Simulation summary

| compound | space group | case | method | remark | highest zone-center phonon [cm-1] |
|---|---|---|---|---|---|
| SrInB2O6 | R-3 | - | DFT (r2SCAN) | without LO-TO splitting | 1248 |
| MgLa3Y2 | P4/mmm | +1.5% uniaxial strain along [110], other dimensions held | MACE-MPA-0 (machine-learned potential) | without LO-TO splitting | 187 |
| V2Ru | I4/mmm | - | PET-OMAD-S (machine-learned potential) | without LO-TO splitting | 362 |
| ZrTa2Rh9 | P-3m1 | +2% uniaxial strain along [11-20], other dimensions held | PET-OMat-S (machine-learned potential) | without LO-TO splitting | 227 |
| ZnGa4As4S | R3m | - | DFT (r2SCAN) | without LO-TO splitting | 344 |
| InBiO2 | R-3m | - | SG4 | without LO-TO splitting | 509 |
| RbF2 | I4/mmm | on the lattice of CsF2 | hybrid DFT (HSE06) | without LO-TO splitting | 439 |
| Y3Zn | P4/mmm | - | DFT-PBEsol | without LO-TO splitting | 147 |
| Mg2CdZn2Te5 | I-4m2 | - | hybrid DFT (HSE06) | without LO-TO splitting | 295 |
| PtLi2Cu4 | I4/mmm | - | DFT-PBEsol | without LO-TO splitting | 507 |
| VC | Cmcm | on the lattice of VB | DFT (r2SCAN) | without LO-TO splitting | 489 |
| Na4HgSb2 | R-3m | - | PET-OMAD-S+D3(BJ) (machine-learned potential) | without LO-TO splitting | 201 |
| BaCuAlSi2 | I-4m2 | +0.8% uniaxial strain along [001] | DFT (LDA) | without LO-TO splitting | 366 |
| BaCuTe2 | I-4m2 | - | DFT-PBEsol | without LO-TO splitting | 180 |
| BaPtInSn2 | Imm2 | -0.8% biaxial strain in the (001) plane | PET-OMAD-S (machine-learned potential) | without LO-TO splitting | 175 |
| Ir3Au | R-3m | - | SevenNet-0 (machine-learned potential) | without LO-TO splitting | 140 |
| Pt5S3Se5Te2 | P3m1 | at 8 GPa | rVV10 | without LO-TO splitting | 301 |
| LiAgAl2Se4 | I-42m | +1.8% shear strain between [110] and [001] | DFT (r2SCAN) | without LO-TO splitting | 410 |
| Ga7P2As2Sb3 | I-4m2 | - | PET-MAD-S 1.6 (machine-learned potential) | without LO-TO splitting | 344 |
| CsLiI2 | P4/nmm | - | hybrid DFT (HSE06) | without LO-TO splitting | 316 |
| In2Ga2N3As | Pmm2 | - | GFN1-xTB (tight binding) | without LO-TO splitting | 437 |
| AuSi | Pnma | - | DFT (r2SCAN) | without LO-TO splitting | 328 |
| Cd4ZnTe5 | R3m | - | DFT (r2SCAN) | without LO-TO splitting | 182 |
| Cs2RbAsF6 | Fm-3m | +1.6% uniaxial strain along [110] | WC | without LO-TO splitting | 462 |
| ScInAl2N4 | C2/m | - | DFT-PBEsol | without LO-TO splitting | 652 |
| HfPtNiZn | F-43m | - | PET-OMat-S (machine-learned potential) | without LO-TO splitting | 159 |
| Mg2HgSTe2 | Imm2 | - | DFT (r2SCAN) | without LO-TO splitting | 318 |
| Mn3Si | Pm-3n | on the lattice of Mo3Si | PET-OMat-S (machine-learned potential) | without LO-TO splitting | 184 |
| CaCdSi | P4/nmm | - | DFT (LDA) | without LO-TO splitting | 278 |
| A15 V3Ge | Pm-3n | - | DFT-PBEsol | without LO-TO splitting | 279 |
| Ag2Al2STeSe2 | C2 | - | DFT (r2SCAN) | without LO-TO splitting | 412 |
| Hf2As2Se | P-3m1 | - | PET-MAD-S 1.6 (machine-learned potential) | without LO-TO splitting | 224 |